Calculated properties

We ran DFT-r2SCAN on a random solid solution of CuxAg1−xGaS2 (x = 0.625) [I-42d] and found that its average Cu–S nearest-neighbor distance is 2.32 angstrom and its average Ag–S nearest-neighbor distance is 2.51 angstrom. When a random solid solution of Ti3Te3Se [C2/m] is calculated with r2SCAN+rVV10, the average Ti–Te nearest-neighbor distance is 2.82 angstrom and the average Ti–Se nearest-neighbor distance is 2.66 angstrom. When a random alloy of Ge0.933Ru0.067Te [R3m] is calculated with r2SCAN+rVV10, the average Ge–Te nearest-neighbor distance is 3.01 angstrom and the average Ru–Te nearest-neighbor distance is 2.75 angstrom. We ran r2SCAN+rVV10 on a random solid solution of InxY1−xTe (x = 0.5) [Fm-3m] and found that its average In–Te nearest-neighbor distance is 3.29 angstrom and its average Y–Te nearest-neighbor distance is 3.12 angstrom. When a random alloy of RuAl0.5Hf0.5 [Pm-3m] is calculated with DFT-r2SCAN, the average Ru–Al nearest-neighbor distance is 2.67 angstrom and the average Ru–Hf nearest-neighbor distance is 2.72 angstrom. We ran r2SCAN+rVV10 on a random alloy of CdSe0.886S0.114 [F-43m] and found that its average Cd–Se nearest-neighbor distance is 2.64 angstrom and its average Cd–S nearest-neighbor distance is 2.55 angstrom. We ran DFT-r2SCAN on a random solid solution of V3Si0.5Ir0.5 [Pm-3n] and found that its average V–Si nearest-neighbor distance is 2.63 angstrom and its average V–Ir nearest-neighbor distance is 2.65 angstrom. We ran DFT-r2SCAN on a random solid solution of MgxY1−xS (x = 0.233) [Fm-3m] and found that its average Mg–S nearest-neighbor distance is 2.65 angstrom and its average Y–S nearest-neighbor distance is 2.76 angstrom. We ran DFT-r2SCAN on a random solid solution of AgxCu1−xAlO2 (x = 0.367) [R-3m] and found that its average Ag–O nearest-neighbor distance is 2.05 angstrom and its average Cu–O nearest-neighbor distance is 1.90 angstrom. When a random solid solution of SrZrxHf1−xO3 (x = 0.375) [Pnma] is calculated with DFT-r2SCAN, the average Zr–O nearest-neighbor distance is 2.10 angstrom and the average Hf–O nearest-neighbor distance is 2.08 angstrom. When a random solid solution of SixTc1−xC (x = 0.733) [F-43m] is calculated with DFT-r2SCAN, the average Si–C nearest-neighbor distance is 1.89 angstrom and the average Tc–C nearest-neighbor distance is 2.04 angstrom. We ran r2SCAN+U on a random solid solution of NixCr1−xO (x = 0.938) [Fm-3m] and found that its average Ni–O nearest-neighbor distance is 2.10 angstrom and its average Cr–O nearest-neighbor distance is 2.12 angstrom.